When K2LuHfO3N (space group Pmn21) is calculated with r²SCAN+rVV10, the crystallographic density Dx is 6.97 g/cc, the energy above the convex hull of competing phases is 36 meV atom⁻¹ and the energy of cohesion is 5.92 eV atom⁻¹. When MnInCrS4 (space group Imma) is calculated with HSE06 hybrid DFT, the calculated band gap Eg is 2.25 eV. When a neutral Cu vacancy in Cs3Y4Cu6O4I13 (space group Pmma) is calculated with DFT (PBEsol), the change in total cell magnetization due to one vacancy is 0.00 μ_B. When BaAgIn4 (space group Cmcm) is calculated with r2SCAN meta-GGA, the ΔEf is -0.37 eV atom⁻¹. When Mn3Fe2Ge3 (space group P63/mcm) is calculated with r2SCAN meta-GGA, the modulus of rigidity (G) is 49 GPa and the Young's modulus is 127 GPa. We ran r2SCAN meta-GGA on Hf4Cu3Bi (space group I4/mmm) and found that its net spin moment is 0.00 μB/atom. When the (001) surface of Be2GaSi2N5 (space group P21) is calculated with r2SCAN meta-GGA, the γ_surf is 2.00 J m-2. When BaSnN2 (space group P2_12_12_1) is calculated with r²SCAN+rVV10, the bulk modulus is 90 GPa. We ran r2SCAN meta-GGA on the (201) surface of FeNiP (space group P4/nmm) and found that its γ_surf is 1.55 J m-2. We ran HSE06 hybrid DFT on Rh2Ge3Te3 (space group Pca21) and found that its calculated direct gap Eg^dir is 0.60 eV. We ran r2SCAN meta-GGA on TiV2Mn2Co (space group P-3m1) and found that its net spin moment is 0.22 μB/atom. When NaLi2As (space group Fm-3m) is calculated with DD-r²SCANH with spin-orbit coupling, the calculated band gap Eg is 2.21 eV.